Ag2O3(010) (Fdd2)/K2Pt(111) (Fm-3m) interface by r2SCAN+rVV10 -> work of separation (WoS) 1.19 J/m2, shortest interatomic distance across the interface 2.50 Å, potential step due to the interface dipole 3.59 eV
a-ZrO2 covered by Cu3Mo by r²SCAN (remark: a learned potential made the glass) -> electrode work function (WF) after interface cleavage 4.175 eV, rigid work of separation 1.523 J/m2
Ba3V2O8(0001) (R-3m)/BiNbO4(010) (Pnna) heterojunction by r2SCAN+rVV10 with HSE06 band edges -> VBO (Ba3V2O8 relative to BiNbO4) -0.01 eV, CBO (Ba3V2O8 relative to BiNbO4) 1.19 eV
PtSn4/AlAs(110) contact by r2SCAN with HSE06 band edges (remark: this method failed its lab check) -> Ec − EF at the interface 1.00 eV, EF − Ev at the interface 0.99 eV
β-Al0.5In0.25Ga1.25O3/β-Al0.75Ga1.25O3 on β-Al0.5In0.25Ga1.25O3(−201) by a dielectric-dependent hybrid+SOC (remark: this method failed a lab check: barrier for holes) -> VBO (β-Al0.5In0.25Ga1.25O3 relative to β-Al0.75Ga1.25O3) 0.248 eV
RbCaF3(100) (Pm-3m)/Bi12GeO20(100) (I23) interface by r2SCAN+rVV10 -> shortest interatomic distance across the interface 2.28 Å
TiSi2/Si(111) contact, with H segregation by r2SCAN with HSE06 band edges (remark: this method failed its lab check) -> Ec − EF at the interface 0.46 eV, EF − Ev at the interface 0.66 eV
Cr3Ge on AlSb(110) by r2SCAN with HSE06 band edges (remark: this method failed its lab check) -> Ec − EF at the interface 0.87 eV, EF − Ev at the interface 0.70 eV
monolayer ZrSe3 on Zr(10-10) by r2SCAN+rVV10 (remark: the sheet didn't stay whole) -> unrelaxed W_sep 5.634 J/m2, interlayer distance 1.505 Å, work function Φ of the contact 3.779 eV, vacuum level (VL) shift due to the added sheet 1.631 eV
KNbO3/SrHfO3 heterojunction, strained to KNbO3 (001) by a dielectric-dependent hybrid+SOC -> VBO (KNbO3 relative to SrHfO3) 0.375 eV, calculated Eg(KNbO3) 2.889 eV, calculated Eg(SrHfO3) 6.318 eV
Ti(0001)/4H-SiC(0001) contact with N substituted for C at the interface, 3.05×10¹⁴ per cm² by r²SCAN (remark: carriers limit the shift; an idealized interface; this method failed its lab check on Si and Ge) -> change in the conduction-band Schottky barrier with dopant segregation (doped − undoped) -0.40 eV
TiGe2/Ge(001) contact by r2SCAN with HSE06 band edges -> Ec − EF at the interface 0.61 eV, EF − Ev at the interface 0.04 eV